First-principles data

amorphous SiO2 surface with an OH density of 4.1 nm⁻², reaction O-H* + SiH3(NMe2) → O-SiH3* + HNMe2 (first ligand exchange), slab model with a 1.45 nm² lateral cell | rev-vdW-DF2//r²SCAN+rVV10 (remark: r2SCAN+rVV10 missed its lab check on barriers; a lower path may exist; one patch of a glass that a learned potential made) | energy barrier measured from the adsorbed state 0.15 eV | energy of the transition state above the separated reactants -0.68 eV | ΔE‡_rev (adsorbed products) 0.46 eV | overall energy barrier including desorption (largest rise from any state to a later one) 0.60 eV
Si(100)-(2×1) surface with every surface dimer terminated by one Cl per atom, etch step (*Ge)(*Si)SiCl2 + Cl2(g) → (*Si)SiCl3 + *GeCl (Cl2 breaking the Si-Ge back bond; once the site has reacted with 1 Cl2; Ge in place of one of the site's Si neighbours), periodic surface cell, 1.18 nm² in area | HSE06-D3(BJ)//r²SCAN+rVV10 (remark: r2SCAN+rVV10 missed its lab check on barriers; a lower path may exist; includes the strain of a crowded layer) | energy barrier from the adsorbed state 0.59 eV | ΔETS (relative to the separated reactants) 0.40 eV | barrier height for the reverse reaction 2.74 eV | highest overall barrier between any state and a later state on the energy profile 0.59 eV